Calculated properties

When the Na–Lu pair (neutral atoms, isolated) (state: lowest found, energy reference: free atoms) is calculated with scalar-relativistic CCSD(T) (remark: not checked against measurements), the potential energy of interaction with the atoms 0.25 Å apart is 7468.1 eV, the potential energy of interaction with the atoms 0.3 Å apart is 4793.8 eV, the potential energy of interaction with the atoms 0.35 Å apart is 3167.9 eV, the potential energy of interaction with the atoms 0.4 Å apart is 2179.9 eV, the potential energy of interaction with the atoms 0.45 Å apart is 1551.8 eV and the potential energy of interaction with the atoms 0.5 Å apart is 1129.0 eV. When an In atom (bonded to 5 O; to 6 O without the defect; 2.59 Å from the defect) at an O vacancy (charge 0; the missing O was bonded to 2 In, 1 Ga and 1 Zn; nearest metals Zn at 1.8 Å, In at 1.8 Å, Ga at 2.3 Å, In at 2.6 Å and Zn at 3.3 Å) in amorphous indium gallium zinc oxide with an atomic ratio of In:Ga:Zn = 1:3:6 is calculated with HSE06 on r²SCAN geometries (remark: such values missed their lab check, which had only other elements; a learned potential made the glass; it may ionize in a larger cell), the ¹¹⁵In NQCC (C_Q) is 259 MHz. We ran r²SCAN + a Boltzmann-Landauer line model on a polycrystalline C54 TiSi2 interconnect line with a 1 nm nonconducting liner (aspect ratio 2, 295 K, diffuse walls, grain length = line width) (remark: not checked against measurements; some of the line model's inputs missed their lab checks) and found that its per-length wire resistance in a 8 nm wide trench is 6610 Ω/μm, its per-length wire resistance in a 10 nm wide trench is 3130 Ω/μm, its per-length wire resistance in a 15 nm wide trench is 890 Ω/μm, its per-length wire resistance in a 20 nm wide trench is 388 Ω/μm, its per-length wire resistance in a 50 nm wide trench is 35.8 Ω/μm and its per-length wire resistance in a 12 nm wide trench is 1750 Ω/μm. We ran a collision-limit estimate on ωB97M-V//PBE0-D3(BJ) on the gas-phase reaction ZrCl(OiPr)3 → ZrCl(OiPr)2 + OiPr (remark: not checked against measurements) and found that its log10 of the upper-bound first-order rate constant (s⁻¹) in the high-pressure limit at 200 °C is -33.4, its log10 of the upper-bound first-order rate constant (s⁻¹) in the high-pressure limit at 300 °C is -24.0 and its log10 of the upper-bound first-order rate constant (s⁻¹) in the high-pressure limit at 400 °C is -17.4. We ran r²SCAN+rVV10 on the band of the Mo-O stretch of O bonded to Hf and Mo (the higher in wavenumber of 2 such; one mode per cell) at the reacting site after the step MoO2Cl2 → MoO2Cl* + Cl* on bare monoclinic HfO2 (-111) slab (slab model with a cell area of 1.3 nm²) (remark: the product may have lower forms) and found that its average length of the bonds undergoing the stretching vibration is 1.720 Å and its bond-parallel Cartesian force constant k_∥ between the two bonded atoms is 41.2 eV/Å². When the Cl–As pair (neutral atoms, isolated) (head-on impact, CM-frame energies, lowest electronic state obtained) is calculated with scalar-relativistic CCSD(T) (remark: not checked against measurements), the turning-point distance for a collision energy of 1000 eV is 0.517 Å. When the reaction O-[C3H9Si]* + Ru(EtCp)2 → O-Ru(EtCp)* + [C3H9Si]EtCp (Ru(EtCp)2 = bis(ethylcyclopentadienyl)ruthenium) at a full inhibitor layer of (dimethylamino)trimethylsilane (bound by SiMe3(NMe2) + H* → SiC3H9* + C2H7N; 3.9 per nm²), less one molecule per cell, on non-crystalline Ta2O5 with 4.7 surface OH groups per square nanometer (1.27 nm² surface unit cell, gas-phase pressure of 10 Pa) is calculated with transition-state theory on optB88-vdW//r²SCAN+rVV10 (remark: not checked against measurements; a higher saddle may lie on the way; crowded by its periodic images; from a constrained structure, not a true saddle; one patch of a glass that a learned potential made; the slab has a lower form; with estimated vibrations), the log10 k_fwd (k_fwd in s⁻¹, adsorbed reactant) at 250 °C is -17.4. When the reaction cyclo[C(C(CH)(CH2))CH(O)CHC(C)CHCH]* + O* → cyclo[C(C(C)(CH2))CH(O)CHC(C)CHCH]* + OH* on Ru(0001) is calculated with optB88-vdW//rev-vdW-DF2 (remark: not checked against measurements), the reaction energy at infinite separation of the adsorbed species is 0.49 eV. We ran transition-state theory with Eckart tunneling on ωB97M-V//ωB97X-D3(BJ) on the gas-phase reaction Ru(C2H5)Cp(CO)2 + cyclo[NHSiH2NHSiH2] → Ru(cyclo[NSiH2NHSiH2])Cp(CO)2 + C2H6 (second reactant: a molecular model of a silazane ring of two Si; surface modeled: silicon nitride) (remark: not checked against measurements; a structure keeps a stray imaginary mode) and found that its log₁₀ reaction probability per collision (100 °C, high-pressure limit) is -36.9, its log₁₀ reaction probability per collision (200 °C, high-pressure limit) is -30.5, its log₁₀ reaction probability per collision (300 °C, high-pressure limit) is -26.2 and its log₁₀ reaction probability per collision (400 °C, high-pressure limit) is -23.1. We ran r²SCAN+rVV10 on wurtzite Al0.67Sc0.33N with La on 16.7% of the cation sites ((0001) film at +3% biaxial strain, one quasi-random Al24Sc16La8N48 cell) and found that its ECN(Al) is 3.9, its mean bond distance of Al to its bonded neighbours is 1.939 Å, its ECN(Sc) is 4.1, its mean bond distance of Sc to its bonded neighbours is 2.138 Å, its ECN(La) is 4.3 and its mean bond distance of La to its bonded neighbours is 2.402 Å. When lone Au atom on a substrate-free pristine 1H-MoTe2 single layer is calculated with rev-vdW-DF2 on r²SCAN+rVV10 geometries (remark: not checked against measurements), the permeation barrier across the sheet, referenced to the landing site is 2.25 eV. We ran ωB97M-V//PBE0-D3(BJ) on the gas-phase reaction AlH3(NMe3) → AlH2(NMe3) + H (remark: not checked against measurements) and found that its reaction enthalpy for bond cleavage at 298 K is 380.9 kJ/mol, its ΔG_r at 298 K and 1 bar is 343 kJ/mol, its ΔG_r at 500 K and 1 bar is 317 kJ/mol and its ΔG_r at 700 K and 1 bar is 291 kJ/mol. When the reaction N-H* + Hf(OiPr)4 → N-Hf(OiPr)3* + iPrOH (Hf(OiPr)4 = tetraisopropoxohafnium) on AlN(0001) with 3/4 ML NH2 and 1/4 ML NH3 on the top-layer Al atoms (1.00 nm² surface unit cell, gas-phase pressure of 10 Pa) is calculated with transition-state theory on r²SCAN+rVV10 (remark: this method missed its lab check on sticking probabilities; a lower path may exist; crowded by its periodic images; the polar slab has an unscreened field), the log10 of the net rate per site in s⁻¹ at 150 °C, for this reaction in the absence of competing ones is -0.5, the log10 of the net rate per site in s⁻¹ at 250 °C, for this reaction in the absence of competing ones is -1.5, the log10 of the net rate per site in s⁻¹ at 350 °C, for this reaction in the absence of competing ones is -2.2 and the log10 of the net rate per site in s⁻¹ at 450 °C, for this reaction in the absence of competing ones is -2.6. When the gas-phase abstraction Ir(acac)(CO)2 + Cl → Ir(CH3C(O)CHC(CH2)O)(CO)2 + HCl (acac: acetylacetonate) is calculated with transition-state theory with Eckart tunneling on r²SCAN-D4//ωB97X-D3(BJ) (remark: not checked against measurements; the pair may be trapped as a complex), the log10 of the bimolecular rate constant in cm³/(molecule·s) at 100 °C (high-pressure limit) is -9.4, the log10 of the bimolecular rate constant in cm³/(molecule·s) at 200 °C (high-pressure limit) is -9.4, the log10 of the bimolecular rate constant in cm³/(molecule·s) at 300 °C (high-pressure limit) is -9.3 and the log10 of the bimolecular rate constant in cm³/(molecule·s) at 400 °C (high-pressure limit) is -9.3. When an O dangling bond with three Hf back bonds close to the interface of amorphous HfO2 on monolayer MoS2 (within non-crystalline HfO2, 1.5 Å from interface no. 2) is calculated with r²SCAN+rVV10 (remark: one site in one model; the defect moves or rebonds away from this site; the same calculation in HSE06 missed its lab check), the Fermi level at the +1/-1 charge-state crossover, relative to the monolayer MoS2 VBM is 0.17 eV. We ran PBEsol (partly with r²SCAN force constants) + T-matrix and Boltzmann transport on O at a substitutional site in C (carbon) [Fd-3m] (q = -2, defect density 1×10²⁰ cm⁻³, without phonon-carrier scattering) (remark: the same calculation in r2SCAN missed its lab check on dopants that give free carriers; from a small supercell, whose images affect the defect strongly) and found that its k_L (T = 200 K) is 1360 W/m-K, its k_L (T = 400 K) is 522 W/m-K and its k_L (T = 600 K) is 423 W/m-K.